Calculated properties

Calculations on monoclinic WMo<sub>4</sub>S<sub>4</sub>Se<sub>6</sub> (Cm) with rVV10 yield a mean atomic volume of 20 Å3/atom.
Calculations on Si substituting for Sn in hexagonal Mn3Sn (P63/mmc) (1 in 6) with GGA-PBEsol yield a near-Fermi-level density of states (DOS, window half-width ≈ 0.4 eV) of 1.248 states/eV per atom, a DOS spin polarization near E<sub>F</sub> of 31.32 %, a total magnetization of the cell of 29.16 Bohr magnetons and a largest local spin magnetic moment μ<sub>spin</sub> of 1.776 Bohr magnetons.
With r2SCAN+D3(BJ)-ATM, we obtain for a neutral N vacancy (site 1 of 2) in Ga6N2P3As (P3m1) (36-atom cell, from the pure elements) a formation energy of 1.6 eV.
Calculations on a sheet of monoclinic Sn<sub>2</sub>PtS<sub>6</sub> (C2/m) (1 layer) with r2SCAN+D3(BJ) yield a calculated minimum vertical band gap of 2.230 eV.
Calculations on rhombohedral Al<sub>3</sub>GaSb<sub>3</sub>As (R3m) with PET-MAD-S 1.6 (machine-learned potential) yield a Voigt–Reuss–Hill shear modulus of 29.89 GPa, an E<sub>VRH</sub> of 75.69 GPa, a maximum zone-centre phonon frequency ω<sub>max</sub> of the modelled cell of 338.7 cm-1, an enthalpy of mixing ΔH<sub>mix</sub> from the P-43m end members Al<sub>3</sub>GaSb<sub>4</sub> and Al<sub>3</sub>GaAs<sub>4</sub> of 22.36 meV atom⁻¹, a Poisson's ratio (Voigt–Reuss–Hill average) of 0.266 and a hardness (Vickers, empirical estimate) of 4.513 GPa.
With rVV10, we obtain for the point defect Se<sub>Te</sub> in trigonal WMo<sub>2</sub>S<sub>5</sub>Te (P3m1) (1 in 7) an energy of substitution of -1.0 eV.
Calculations on the (100) surface of tetragonal YTi<sub>2</sub>Co<sub>2</sub> (I4/mmm) (8.2 Å film) with r2SCAN meta-GGA yield a near-Fermi-level density of states (DOS, window half-width ≈ 0.2 eV) of 1.105 states/eV per atom.
Calculations on monoclinic Sr<sub>9</sub>Al<sub>8</sub>SnSi<sub>18</sub> (C2/m) (close pair) with r2SCAN meta-GGA yield a shortest Sn–Sn distance of 3.307 angstrom.
Calculations on Na substituting for Ti in B11 TiAg (P4/nmm) (1 in 16) with GGA-PBEsol yield an energy of substitution of 2.7 eV.
With DFT-LDA, we obtain for tetragonal YbCr<sub>2</sub>Si<sub>2</sub> (I4/mmm) (remark: 4f moments left out) a near-Fermi-level density of states (DOS, window half-width ≈ 0.2 eV) of 1.039 states/eV per atom, a DOS spin polarization near E<sub>F</sub> of 10.92 % and a largest local spin magnetic moment μ<sub>spin</sub> of 0.089 Bohr magnetons.
With SevenNet-l3i5 (machine-learned potential), we obtain for orthorhombic Sc<sub>2</sub>BiSbO<sub>8</sub> (Cmmm) a mean atomic volume of 13 Å3/atom.
With r2SCAN meta-GGA, we obtain for the (110) surface of tetragonal HfTa<sub>4</sub>Ir<sub>5</sub> (P4/mmm) (8.1 Å film) a near-Fermi-level density of states (DOS, window half-width ≈ 0.2 eV) of 0.793 states/eV per atom.
With r2SCAN+D4, we obtain for rhombohedral BiSb (R3m) (remark: doubtful: it includes the strain energy of another functional's geometry) a mixing energy relative to Bi and Sb in the R-3m structure of -11.45 meV atom⁻¹.
Calculations on SnGeSe2 (P21/c) with vdW-DF2 yield a calculated widest band gap in the vicinity of the Fermi level of 0.996 eV and a calculated HOMO-LUMO energy gap ΔE<sub>HL</sub> of 0.996 eV.
With optPBE-vdW, we obtain for cubic Mn<sub>8</sub>FeNi<sub>3</sub>As<sub>4</sub> (P-43m) (remark: doubtful: it includes the strain energy of another functional's geometry) a ΔE<sub>f</sub> of 0.0 eV/atom.
Calculations on tetragonal MgY<sub>5</sub>Sc<sub>4</sub> (P4/mmm) with BEEF-vdW yield a near-Fermi-level density of states (DOS, window half-width ≈ 0.4 eV) of 1.538 states/eV per atom.